compound  symmetry  method  calculated density [g/cm^3]  decomposition energy (negative if stable) [meV/atom]  cohesive energy per atom [eV atom⁻¹]  total DOS at the Fermi energy [per eV per atom]
zirconium niobium carbide Zr2NbC3  Immm, No. 71  r²SCAN  6.96  7  7.67  0.25